Calculated properties

formula & symmetry & system & theory & remark & result \\
\hline
NiAl(110) at zero adsorbate coverage & - & etch step CHF3(g) → CHF (on 1 Ni) + 2 F (each on 1 Al) (CHF3 breaking its C-F bond), 0.92 nm² surface cell & r2SCAN+rVV10 & its electronic state is in doubt & ΔE$_{ZPE}$ for the barrier measured from the adsorbed state -0.12 eV; ZPE correction to the transition-state energy (vs. separated reactants) -0.12 eV \\
N vacancy with added H near the interface of Si$_3$N$_4$ on the polar faces of GaN & - & 1.2 Å from the Ga-face GaN (0001) interface (interface 1) into the amorphous Si$_3$N$_4$ & r²SCAN & one site in one model; the passivant doesn't stay bonded at the defect; the same calculation in HSE06 missed its lab check & thermodynamic charge transition level ε(+2/0) referenced to the GaN valence band maximum 1.50 eV \\
HfC & Fm-3m & dissolved Mn, rich limits set by the pure elements or spontaneous vacancies, ignoring other compounds & optB86b-vdW on r2SCAN geometries & the same calculation in r2SCAN missed its lab check; this route is in doubt & equilibrium activation energy for diffusion by the Hf vacancy mechanism, relative to its most stable site (Hf-rich limit) 12.16 eV; activation energy for Hf-vacancy-mediated diffusion at equilibrium under C-rich conditions, referenced to the most stable site 10.74 eV \\
C$_2$H$_6$* dissociation into C$_2$H$_5$* + H* on ScSi(010) (Sc/Si termination, c < a < b setting) & - & - & harmonic transition-state theory on rev-vdW-DF2 & this method missed its lab check on barriers & log10(k$_1$/s⁻¹), forward step, T = 200 °C 1.6; log10(k$_1$/s⁻¹), forward step, T = 300 °C 3.3; log10(k$_1$/s⁻¹), forward step, T = 400 °C 4.5; common logarithm of the rate constant of the back reaction in s⁻¹ per site, at 300 °C and unit coverages 2.6; log10 of the reaction probability per gas-surface collision at 300 °C -8.2 \\
solid In2(C7H16NO2)2(Me)4 (C7H16NO2 has SMILES COCCNCC(C)(C)[O-]) & - & molecular crystal, sp. gr. P$\bar{1}$, Z(primitive) = 2, assumed isotypic with the Al analogue & rev-vdW-DF2 & - & mass density 1.532 g/cc \\
Zn at the Σ9 (221)[1$\bar{1}$0] symmetric tilt boundary in face-centred cubic Rh & - & taking the place of rhodium atoms, 2.31 solute atoms per square nanometre & r²SCAN & - & d$_{min}$(Zn-Rh) 2.65 Å; net atomic charge of the Zn solute from Bader analysis 0.50 e; additional expansion perpendicular to the boundary plane vs. the clean boundary 0.00 Å \\
bare (001) surface of monoclinic HfO$_2$ & - & N atom (in C10H30N5Ta; bonded to 2 C and Ta, and to Hf of the surface; N-C 1.48 Å, N-Ta 2.70 Å, N-surface Hf 2.25 Å) of reacted Ta(NMe2)5 (split into C8H24N4Ta (on Hf and O) and C2H6N (on Hf)), surface coverage 0.95 nm⁻² & PBEsol ΔSCF on r2SCAN+rVV10 geometries & its lab check passed, but had no case like this; the surface is metastable, as it has a lower form; includes a rearrangement of the slab; other products may be lower & E$_B$(N 1s) (adsorbate-free surface E$_{vac}$ = 0, calibrated to one experimental line) 403.10 eV \\
fluorinated wurtzite ZnO(10-10), with 11.9 F per nm² & - & ligand transfer F* + ZrCl4 → Cl* + ZrFCl3, which hands Cl to a top Zn atom (originally bonded to 4 F and 1 O), 1.34 nm² cell & r2SCAN+rVV10 & the surface is metastable, as it has a lower form & equilibrium length of the newly formed Cl-Zn bond in the optimized product structure 2.26 Å \\
wurtzite AlN & P6$_3$mc & Zr$_{Al}$–Y$_{Al}$ complex, charge -1, spin 1, about Cs symmetry, nucleus: Al with 4 N at 1.80 to 1.92 Å, 3.23 Å from the atom with the most spin, mean of 2 alike & DD-PBE0 on HSE06 geometries & sensitive to the k-mesh; the isotropic part lacks core polarization & ²⁷Al isotropic hyperfine coupling constant 9.25 MHz; axial part b of the aluminum-27 hyperfine interaction (A∥ = A$_{iso}$ + 2b) 0.60 MHz \\
gas-phase protolysis Sc(Me-amd)Cp2 + CH3OH → Sc(Me-amd)(CH3O)Cp + CpH & - & Me-amd: N,N'-dimethylacetamidinate & ωB97M-V//ωB97X-D3(BJ) & this method missed its lab check on transition metals' reaction enthalpies & enthalpy change of the reaction at 298 K 21.3 kJ/mol; reaction Gibbs free energy (T = 100 °C, p = 1 bar) 12.7 kJ/mol; reaction Gibbs free energy (T = 200 °C, p = 1 bar) 10.9 kJ/mol; reaction Gibbs free energy (T = 300 °C, p = 1 bar) 9.2 kJ/mol; reaction Gibbs free energy (T = 400 °C, p = 1 bar) 7.6 kJ/mol \\
reaction of H$_2$O with Sn(OH)$_3$(NHSnF$_3$) in water to give Sn(OH)$_3$(NH$_2$) and SnF$_3$(OH) & - & 1 molar in pure water, molecules treated as undissociated, explicit solvent omitted & DLPNO-CCSD(T)/CBS//B3LYP-D4 plus ωB97M-V/SMD solvation & checked against only a few measurements & ΔG$_{rxn}$ at 25 °C -4.6 kJ/mol \\
β-Ga$_2$O$_3$ & - & Mg$_{Ga}$–Fe$_{Ga}$ complex, charge 0, spin 2, on the Ga site with 6 O at a mean 2.00 Å and the Ga site with 6 O at a mean 2.00 Å, about C1 symmetry, nucleus: Ga with 4 O at 1.82 to 1.88 Å, 3.33 Å from the atom with the most spin & r2SCAN on HSE06 geometries & - & ⁶⁹Ga quadrupole coupling constant 17.7 MHz; ∫(ρ↑ − ρ↓) dV over the atom's Voronoi cell 0.007 electrons \\
oxidative addition reaction Cu(acac)(g) + CH$_3$CH$_2$I(g) → Cu(C$_2$H$_5$)(acac)I(g) & - & acac: acetylacetonate & ωB97X-D3(BJ) & - & entropy of reaction at 298 K and 1 bar -169.1 J/(mol K); ZPE contribution to the enthalpy of reaction 3.6 kJ/mol \\
4H-SiC & P63mc & Mg on Si's site next to N on C's site, 4H polytype, charge +1, spin 1, on the hexagonal site of C and the quasi-cubic site of Si, about Cs symmetry & HSE06 & such values missed their lab check; not corrected for spin contamination & electron spin dipole-dipole part of the fine-structure parameter D 1522 MHz; magnitude of the spin-spin contribution to the fine-structure parameter E 202 MHz \\
a free-standing (0001) film of 7 cation layers cut from wurtzite (P63mc) ZnO & - & 2×2 cell, with 2 × (OH⁻ added on the positive face and H⁺ added on the negative face), doped with 1 Mg for Zn per 36 Å² cell, dopants in the outermost cation layer at the polarization's positive face & one-shot HSE06 on r2SCAN+rVV10 orbitals and geometries & not checked against measurements; sensitive to the arrangement of H; the k-mesh can miss a band edge & ionization energy (IE) of the surface toward which the polarization points 5.23 eV; VBM depth below the vacuum level of the negative polar face 5.76 eV; electron affinity of the positive polar surface 2.60 eV; electron affinity (EA) on the face with negative polarisation charge 3.13 eV; computed band gap (counting any surface states) 2.63 eV \\
α-cristobalite SiO$_2$(101) surface with a single-silanol density of 4.9 nm⁻² & - & reaction O-WCl4* + H2O2 → O-WCl3(OOH)* + HCl (co-reactant's ligand exchange; following O-H* + WCl5 → O-WCl4* + HCl; the grafted W is bonded to one O and one OH of the surface), 1.63 nm² surface cell & HSE06-D3(BJ)//r2SCAN+rVV10 with a ωB97M-V cluster correction & not checked against measurements & E$_{ads}$ of the unreacted molecule (negative = bound) -1.17 eV; energy of the separated products relative to the separated reactants 0.03 eV; E(adsorbed products) − E(separated reactants), before desorption -0.19 eV; energy of desorption of the gaseous product 0.22 eV \\
sinoite (Si$_2$N$_2$O) & - & point defect P$_{Si}$, spin magnetic moments of 1 and 0 μB in charge states 0 and -1, respectively & r²SCAN & one charge is never the lowest (negative U); it has rearranged away from the named sites; this method missed its lab check & charge-state transition level (-1/0) referenced to the VBM 3.30 eV; charge-state transition level (-1/0) under the CBM 2.33 eV \\
wurtzite ZnO with Cd on 8.33% of the cation sites & - & (0001) film at +1% biaxial strain, one quasi-random Zn44Cd4O48 cell, uniform polarization reversal through the layered hexagonal structure & LDA & the same calculation in r2SCAN+rVV10 missed its lab check; real films switch at far lower fields & E$_c$,int from the path's maximum slope, forward direction 24.9 MV/cm; theoretical intrinsic coercivity from the steepest slope of the polarization-reversal path, backward 24.9 MV/cm \\
the reaction MoI4* + H* → MoI3* + HI* on Mo/Si-terminated tetragonal MoSi2(110) & - & - & rev-vdW-DF2 & this method missed its lab check; no saddle, and the path may rise further & E$_a$ along the proposed path (from separately adsorbed reactants) 1.50 eV \\
MgO(100) (clean surface) & - & C atom (bonded to O and Mo, and to O of the surface) of intact adsorbed Mo(CO)6, surface coverage 0.71 nm⁻² & HSE06 ΔSCF on r2SCAN+rVV10 geometries & its lab check passed, but had no case like this; a bond of the surface opens; less sure, as electrons probably drifted into a level that the hole pulls down & E$_B$(C 1s) (adsorbate-free surface E$_{vac}$ = 0, calibrated to one experimental line) 291.71 eV \\
amorphous multicomponent oxide with In, Ga and Zn cations in a mole ratio of 3:2:1 & - & O atom (bonded to 1 In, 1 Ga and 1 Zn; 2.86 Å from the defect) at an O vacancy (charge +2; the missing O was bonded to 2 In, 1 Ga and 1 Zn; nearest metals In at 2.4 Å, In at 2.5 Å, Ga at 2.6 Å, Zn at 2.9 Å and Zn at 3.0 Å) & r²SCAN & such values missed their lab check; a learned potential made the glass & NQCC C_Q for ¹⁷O 5.07 MHz; quadrupolar asymmetry parameter η$_Q$ 0.43 \\
Ru2Al3 & I4/mmm & He trapped at a vacancy of Ru, He next to 9 Al and 5 Ru & r²SCAN & - & shortest He-Al interatomic distance 2.60 Å; shortest He-Ru interatomic distance 2.73 Å; He offset from the closest perfect-lattice Ru position (a vacancy) 0.32 Å \\
ordered Hf$_{0.5}$Zr$_{0.5}$O$_2$ & Pc & W$_{Hf}$–N$_{O}$ complex, polar orthorhombic phase, Hf and Zr in alternate (001) planes, charge +3, on the O site with 2 Hf at 2.04 to 2.13 Å and 1 Zr at 2.17 Å, atom: N with 1 O at 1.47 Å, 1 W at 1.86 Å and 1 Zr at 2.31 Å, part of the defect & r²SCAN & - & ground-state q$_{Bader}$(N) -0.66 e \\
clean GaP(110) & - & reaction GeH4(g) → GeH3* + H* (dissociative adsorption; GeH3 goes to the Ga atom and H to the P atom) at two bonded surface atoms (bare Ga and bare P), 1.25 nm² cell & RPBE//r2SCAN+rVV10 & not checked against measurements & binding energy of the reactant to the surface (negative if bound) 0.10 eV; ΔE from reactants at infinite separation to product 0.42 eV; ΔE from the isolated reactants to the product at the lowest-energy site found -0.19 eV \\